A freestanding sheet of LaH2I (No. 166) (1 layer) was studied in r²SCAN+D3(BJ), where its CBM depth below vacuum equals 3.74 eV.
Within HSE06 hybrid DFT, Sr7Ca3 (C2/m) is found to have an E_form of 0.01 eV per atom.
InAl3As3Sb (Cm) was studied in DFT (PBEsol), where its polycrystalline longitudinal elastic wave velocity vl equals 4.915 km/s, its vt (polycrystal) equals 2.733 km/s and its Debye temperature from elastic constants equals 307.8 K.
Within r2SCAN meta-GGA, the (110) surface of BaSrPdAg (F-43m) (10.8 Å film) is found to have an avg. NN distance rNN of 3.088 angstrom, a z_max − z_min of the slab's atomic positions of 9.129 angstrom and a min. internuclear distance of 3.015 angstrom.